rev-vdW-DF2 run on NiSe₅SF₂ (P1) finished: hole mass (harmonic mean over directions) = 0.668 m_e, energy of mixing from NiS6F2 and NiSe6F2 in the P-1 structure = 4.430 meV/atom
PBEsol run on YMn₂Al₂C (yttrium manganese aluminum carbide) (P4/mmm) finished: density of states within about 0.4 eV of the Fermi level = 0.543 states/eV per atom, spin polarisation near the Fermi level = -13.96 %, largest spin moment on one atom = 0.933 μB
HSE06 run on L10 NbIr, Mn-on-Nb substitution (Mn_Nb), 1/16 substitution finished: density of states within about 0.4 eV of the Fermi level = 0.518 states/eV per atom
HSE06 run on ZnSe (zinc selenide) (Pmmn), (010) surface, film thickness 12.3 Å finished: ionization potential = 6.21 eV [lab value: ZnSe (F-43m): ionisation energy 6.7 eV (sum of band gap and electron affinity)]
SevenNet-l3i5 (machine-learned potential) run on CrMo3C2N2 (P3m1), (11-20) surface, 4.2 Å film finished: surface energy = 2.34 J/m²
PBEsol+D3(BJ) run on ordered Mg₀.₂Hg₀.₄Zn₀.₄Se (I-4m2), (100) surface, film thickness 6.2 Å (remark: doubtful: it includes the strain energy of another functional's geometry) finished: surface energy = 0.57 J/m²
r2SCAN run on Y3Ru2Ni (P4/mmm), (110) surface, 9.5 Å film finished: work function = 3.55 eV
r²SCAN+SOC run on Ti-Nb compound TiNb₁₅ (Pm-3m), neutral vacant Nb site (Va_Nb) (site 1 of 4), periodic cell with 32 atoms finished: density of states within about 0.4 eV of the Fermi level = 1.259 states/eV per atom